Mg₈ZnGa₂ (space group C2/m, #12)
functional: r²SCAN
E_form: -0.08 eV/atom

Y2Pt2Si3 (space group Cmcm)
functional: r²SCAN
E_form: -1.08 eV/atom

Rb₃(AsF₆)F (space group P4/mbm, #127)
functional: r²SCAN
E_form: -2.64 eV/atom

Hf₆RhSb₂ (space group P6̄2m, #189)
functional: r²SCAN
E_form: -0.62 eV/atom

Mg₅Pd₄Al (space group P4/mmm, #123)
functional: r²SCAN
E_form: -0.58 eV/atom

C₁₀H₁₅N₃O₂ (space group P2/c, #13)
functional: r2SCAN+rVV10
E_form: -0.14 eV/atom

K₂MgZr₂S₆ (space group C2/m, #12)
functional: r2SCAN+rVV10
E_form: -1.79 eV/atom

KHgI3·H2O (space group Pna21)
functional: r2SCAN+rVV10
E_form: -0.95 eV/atom

Cs₃ThU₂O₉ (space group P3m1, #156)
functional: r2SCAN+U
E_form: -3.12 eV/atom

NdI₂Br (space group C2/m, #12)
functional: r2SCAN+rVV10
E_form: -1.77 eV/atom

CsNaAc₂O₄ (space group Cmcm, #63)
functional: r²SCAN
E_form: -2.73 eV/atom

Sr₃AsN (space group Imma, #74)
functional: r2SCAN+rVV10
E_form: -1.13 eV/atom

CsRb₂O (space group C2/c, #15)
functional: r2SCAN+rVV10
E_form: -0.82 eV/atom

CaPtGe (space group Imm2, #44)
functional: r²SCAN
E_form: -0.98 eV/atom

Ba₂FeSbSe₅ (space group Pnma, #62)
functional: r2SCAN+rVV10
E_form: -1.32 eV/atom

PdCu₃Au₇ (space group P3m1, #156)
functional: r²SCAN
E_form: 0.01 eV/atom

YAgGa (space group C2/m, #12)
functional: r²SCAN
E_form: -0.54 eV/atom

MoPt2-type WPt₂
functional: r²SCAN
E_form: -0.35 eV/atom

Ba11Sb10 (space group Immm)
functional: r2SCAN+rVV10
E_form: -1.26 eV/atom

PbSbO₂At (space group Cmcm, #63)
functional: r²SCAN
E_form: -1.15 eV/atom

VPd₅Au₆ (space group Cmmm, #65)
functional: r²SCAN
E_form: -0.14 eV/atom

SrMg2Pd2 (space group I4/mmm)
functional: r²SCAN
E_form: -0.54 eV/atom

FePd₆Sn (space group P4/mmm, #123)
functional: r²SCAN
E_form: -0.31 eV/atom

NaTlSiF₆ (space group P312, #149)
functional: r²SCAN
E_form: -3.08 eV/atom

C₆H₄N₄S (space group Pbcn, #60)
functional: r2SCAN+rVV10
E_form: 0.10 eV/atom

Ba₂Pd₃Cu (space group R3̄m, #166)
functional: r²SCAN
E_form: -0.47 eV/atom

La2NiPt3Ga4 (space group P-4m2)
functional: r²SCAN
E_form: -0.96 eV/atom

Mn₃S₄ (space group P1̄, #2)
functional: r²SCAN
E_form: -0.90 eV/atom

Pd8SnGe2 (space group C2/m)
functional: r²SCAN
E_form: -0.46 eV/atom

Sc₃Mg₂Ga₄ (space group C2/m, #12)
functional: r²SCAN
E_form: -0.46 eV/atom

Co₄In (space group I4/m, #87)
functional: r²SCAN
E_form: 0.18 eV/atom

WMoB2 (space group Amm2)
functional: r²SCAN
E_form: -0.45 eV/atom